| Formula | Space group | System | Method | Remark | Result |
|---|---|---|---|---|---|
| AlAs | F-43m | in biaxial tension in (111), equal strains in the plane, free along its normal | DFT-PBEsol | - | average in-plane true stress at 0.8% biaxial strain 1.24 GPa; average in-plane true stress at 2% biaxial strain 2.96 GPa; average in-plane true stress at 4% biaxial strain 5.52 GPa; average in-plane true stress at 6% biaxial strain 7.70 GPa; average in-plane true stress at 8% biaxial strain 9.47 GPa; average in-plane true stress at 10% biaxial strain 10.9 GPa |
| Al3Sc | Pm-3m | L1₂, equal biaxial tensile strain within (100), zero stress normal to the plane | RPBE | past the first instability in r2SCAN | average in-plane true stress at 9.4% biaxial strain 10.1 GPa; average in-plane true stress at 10% biaxial strain 10.2 GPa; average in-plane true stress at 10.2% biaxial strain 10.1 GPa; average in-plane true stress at 10.5% biaxial strain 9.75 GPa; average in-plane true stress at 11% biaxial strain 8.20 GPa; average in-plane true stress at 12% biaxial strain 6.82 GPa |